DFT results

Task: estimate the DFT-LDA result for the (0 0 1) surface plane of orthorhombic ZnSi$_{2}$O$_{5}$ in Cmcm (d$_{slab}$ = 9.7 Å) (remark: doubtful: it includes the strain energy of another functional's geometry).
Answer: surface energy 1.15 J/m²

Task: estimate the r²SCAN result for the (0 0 1) surface plane of inverse perovskite Ba$_{3}$SiO (d$_{slab}$ = 3.7 Å).
Answer: surface energy 0.54 J/m²

Task: estimate the MACE-MPA-0 (machine-learned potential) result for the (10-10) surface of Y6Ga2Al in P-62m (6.7 Å film).
Answer: surface energy 0.95 J/m²

Task: estimate the N12-SX result for the (0 1 0) surface plane of orthorhombic AgInTe$_{2}$ (silver indium telluride) in Pna2$_{1}$ (d$_{slab}$ = 4.5 Å) (remark: doubtful: it includes the strain energy of another functional's geometry).
Answer: surface energy 0.19 J/m²